Simulation summary

## Zr₂CN (#69)
DFT-PBE results
density of electronic states g(E) within roughly 0.4 eV on either side of the Fermi level: 0.235 states/eV per atom

## rock-salt HfC (#225), (110)-plane biaxial strain: +3%, cell clamped out of plane
MACE-MPA-0 (machine-learned potential) results
minimum optical phonon frequency ω_min at the Γ point (imaginary modes negative): 294.9 cm⁻¹

## HfZr₂TiN₄ (#25), (001) plane strained biaxially by +1%
PET-MAD-S 1.6 (machine-learned potential) results
average volume per atom: 11 Å^3/atom

## PtPd2NiSi4 (Pm), +1% biaxial strain in the (001) plane
DFT-PBEsol results
computed VBM–CBM gap: 0.0 eV

## wurtzite SiGe (P63mc), -1.2% biaxial strain in the (11-20) plane
DFT-PBEsol results
E(ε) − E(0): 3.771 meV per atom
mean in-plane normal stress in the tension-positive convention: -2.349 GPa

## TiO (Fm-3m)
DFT-PBE results
remark: without LO-TO splitting
maximum zone-center phonon frequency (no LO-TO splitting): 389 cm⁻¹

## ordered Ga₀.₅Al₁.₅O₃ (#146), +4.5% uniaxial strain parallel to [0001]
PET-OMAD-S (machine-learned potential) results
average volume per atom: 9 Å^3/atom

## PbHgSeTe (#160)
SevenNet-0 (machine-learned potential) results
remark: without LO-TO splitting
maximum zone-center phonon frequency (no LO-TO splitting): 132 cm⁻¹

## A-type Y₂O₃ (#164), (112̄0) plane strained biaxially by +2%
DFT-PBE results
computed direct band gap: 4.278 eV
measured: unstrained Y2O3 (cubic, Ia-3): band gap = 5.6 eV

## MgZn₄S₄Se (#160)
AM05 results
remark: doubtful: it includes the strain energy of another functional's geometry
ΔHf: -0.8 eV per atom

## ordered Ta₀.₅Nb₀.₅N (#44)
revPBE results
remark: doubtful: it includes the strain energy of another functional's geometry
ΔHf: -1.0 eV per atom

## Hf₃SnO₈ (#221)
r2SCAN+rVV10 results
ΔHf: -3.3 eV per atom